Zr4N3 in C2/m, No. 12; linear response in r²SCAN; λe-ph 0.46
Mg2AsN3 in Cmc2_1, No. 36; hybrid DFT (HSE06); formation energy from the elements -0.5 eV per atom
β-Y2Si2O7; HSE06 with spin-orbit coupling where it matters, averaged at 300 K, over all directions; average hole effective mass (HSE06) 2.93 m₀
Hg2CsI5 in P2_1/m, No. 11; DD-RSH-CAM with spin-orbit coupling; calculated bandgap difference (lowest direct − fundamental, DD-RSH-CAM) 0.00 eV